Computed values

r2SCAN+rVV10 with HSE06 band edges predicts that InP (110) (F4̄3m) covered by PtS (101) (P4₂/mmc) has a barrier height for holes going from PtS to InP of 0.0847 eV and a barrier height for electrons going from InP to PtS of 0.269 eV. r2SCAN+rVV10 with HSE06 band edges predicts that LaSF (001) (P4/nmm) covered by CdTe (100) (F4̄3m) has a barrier height for holes going from CdTe to LaSF of 2.04 eV and a barrier height for electrons going from LaSF to CdTe of 0.974 eV. r2SCAN+rVV10 with HSE06 band edges gives Al₂O₃ (011̄2) (R3̄c) covered by TeO₃ (011̄2) (R3̄c) a barrier height for holes going from TeO₃ to Al₂O₃ of -0.0728 eV and a barrier height for electrons going from Al₂O₃ to TeO₃ of -5.12 eV. r2SCAN+rVV10 with HSE06 band edges predicts that Ba₂ZrO₄ (001) (I4/mmm) covered by Ag₂SeO₄ (001) (Fddd) has a barrier height for holes going from Ag₂SeO₄ to Ba₂ZrO₄ of -0.929 eV and a barrier height for electrons going from Ba₂ZrO₄ to Ag₂SeO₄ of -3.50 eV. r2SCAN+rVV10 with HSE06 band edges predicts that Pn-3m SiC2N4(100) on R3m InSe(0001) has a barrier height for holes going from SiC₂N₄ to InSe of -1.69 eV and a barrier height for electrons going from InSe to SiC₂N₄ of 2.75 eV. r2SCAN+rVV10 with HSE06 band edges predicts that Pnma Mg2SiO4(101) on Pm-3m BaSnO3(100) has a barrier height for holes going from Mg₂SiO₄ to BaSnO₃ of -0.655 eV and a barrier height for electrons going from BaSnO₃ to Mg₂SiO₄ of 3.54 eV. r2SCAN+rVV10 with HSE06 band edges predicts that Ca₃SnO (110) (Pm3̄m) covered by CuAlTe₂ (110) (I4̄2d) has a barrier height for holes going from CuAlTe₂ to Ca₃SnO of -1.79 eV and a barrier height for electrons going from Ca₃SnO to CuAlTe₂ of 0.0778 eV. r2SCAN+rVV10 with HSE06 band edges predicts that Fd-3m ZnGa2O4(111) on 6H SiC(0001)A, fit 2 has a barrier height for holes going from ZnGa₂O₄ to SiC of -3.57 eV and a barrier height for electrons going from SiC to ZnGa₂O₄ of -2.06 eV.